tetragonal Hf<sub>3</sub>Te<sub>2</sub> in I4/mmm, +3% uniaxial deformation along [100]
functional: rev-vdW-DF2
electronic DOS in a window of about ±0.2 eV centered on the Fermi energy: 0.537 states/eV per atom
elastic strain energy: 6.562 meV atom⁻¹
σ<sub>uniaxial</sub> (tensile > 0): 2.925 GPa

tetragonal BaGa<sub>3</sub>Cd in I4mm
functional: HSE06
ΔH<sub>f</sub>: -0.40 eV/atom

trigonal BeZn<sub>2</sub>Te<sub>3</sub> in P3m1, pressurized to 2 GPa
functional: r2SCAN
lowest zone-center optical phonon frequency (negative if imaginary): 40.15 1/cm

monoclinic LaHTe<sub>2</sub> in P2<sub>1</sub>/m
functional: SevenNet-0 (machine-learned potential)
remark: doubtful: it relaxed to a cell whose proportions differ from the given one's by over 8%
volume per atom: 31.5 Å³/atom